Computed values

PBEsol gives interstitial C at the (011) twin boundary in C54 TiSi2 (one solute atom per 1.13 nm², with a the shortest axis and c the longest) (remark: not checked against measurements) a ground-state-site segregation energy from an interstitial site in bulk TiSi2 (negative if energetically favourable) of -0.17 eV.